Computed values

the gas-phase reaction Hf(MeCp)2(CH3)2 + HOSiH2OSiH2OH → Hf(OSiH2OSiH2OH)(MeCp)(CH3)2 + MeCpH (second reactant: a molecular model of a pair of neighbouring silanols; surface modeled: silica; MeCpH: 1-methylcyclopentadiene) was studied in transition-state theory with Eckart tunneling on r²SCAN-D4//ωB97X-D3(BJ) (remark: not checked against measurements; a proton relay through the neighboring OH wasn't searched, and can be far lower; another of the model's groups binds in the highest saddle, which may lie too low; part of the path wasn't followed, so the barrier may be higher), where its log₁₀[k∞(100 °C)/(cm³ molec⁻¹ s⁻¹)] equals -21.2, its log₁₀[k∞(200 °C)/(cm³ molec⁻¹ s⁻¹)] equals -20.5, its log₁₀[k∞(300 °C)/(cm³ molec⁻¹ s⁻¹)] equals -19.9 and its log₁₀[k∞(400 °C)/(cm³ molec⁻¹ s⁻¹)] equals -19.5.
Within transition-state theory with Eckart tunneling on PW6B95-D3(BJ)//ωB97X-D3(BJ), the gas-phase reaction MoO2Br2 + SiH(OSiH3)3 → Mo(OSi(OSiH3)3)(OH)Br2 (second reactant: a molecular model of a hydride; surface modeled: silica) (remark: not checked against measurements; needs a change of spin, so may be far slower) is found to have a base-10 logarithm of the bimolecular rate constant in cm³ molecule⁻¹ s⁻¹ for the singlet path at 100 °C in the high-pressure limit of -39.0, a base-10 logarithm of the bimolecular rate constant in cm³ molecule⁻¹ s⁻¹ for the singlet path at 200 °C in the high-pressure limit of -34.2, a base-10 logarithm of the bimolecular rate constant in cm³ molecule⁻¹ s⁻¹ for the singlet path at 300 °C in the high-pressure limit of -31.0 and a base-10 logarithm of the bimolecular rate constant in cm³ molecule⁻¹ s⁻¹ for the singlet path at 400 °C in the high-pressure limit of -28.8.
the reaction Sn(CH3)4(g) + SiH4(g) → Sn(SiH3)(CH3)3(g) + CH4(g) was studied in transition-state theory with Eckart tunneling on r²SCAN-D4//ωB97X-D3(BJ) (remark: not checked against measurements), where its log₁₀[k∞(100 °C)/(cm³ molec⁻¹ s⁻¹)] equals -46.3, its log₁₀[k∞(200 °C)/(cm³ molec⁻¹ s⁻¹)] equals -39.2, its log₁₀[k∞(300 °C)/(cm³ molec⁻¹ s⁻¹)] equals -34.4 and its log₁₀[k∞(400 °C)/(cm³ molec⁻¹ s⁻¹)] equals -31.0.
the gas-phase ligand exchange Al(CH3CH(CH3)O)(CH3)2 + Si2H6 → AlH(CH3)2 + CH3CH(CH3)OSiH2SiH3 was studied in transition-state theory with Eckart tunneling on PW6B95-D3(BJ)//ωB97X-D3(BJ) (remark: not checked against measurements; overstated, as the saddle lies below the reactants), where its log₁₀[k∞(100 °C)/(cm³ molec⁻¹ s⁻¹)] equals -18.0, its log₁₀[k∞(200 °C)/(cm³ molec⁻¹ s⁻¹)] equals -16.3, its log₁₀[k∞(300 °C)/(cm³ molec⁻¹ s⁻¹)] equals -15.8 and its log₁₀[k∞(400 °C)/(cm³ molec⁻¹ s⁻¹)] equals -15.7.
Within transition-state theory with Eckart tunneling on ωB97M-V//ωB97X-D3(BJ), the gas-phase protolysis MoCl5 + HN(CH3)2 → Mo(N(CH3)2)Cl4 + HCl (remark: this method missed its lab check on rates) is found to have a log₁₀[k∞(100 °C)/(cm³ molec⁻¹ s⁻¹)] of -17.8, a log₁₀[k∞(200 °C)/(cm³ molec⁻¹ s⁻¹)] of -17.3, a log₁₀[k∞(300 °C)/(cm³ molec⁻¹ s⁻¹)] of -16.8 and a log₁₀[k∞(400 °C)/(cm³ molec⁻¹ s⁻¹)] of -16.5.